First-principles data

- zinc-blende GaAs in F-43m, As on Ga's site next to Ga on As's site, charge +1, spin 1/2, about Cs symmetry, nucleus: As with 4 Ga at 2.44 to 2.48 Å, 3.98 Å from the atom with the most spin, mean of 2 alike: DD-PBE0 on HSE06 geometries (remark: probably depends on the cell's size; sensitive to the k-mesh) ⁷⁵As nuclear quadrupole coupling constant 14.7 MHz, Voronoi spin population of the atom 0.067 electrons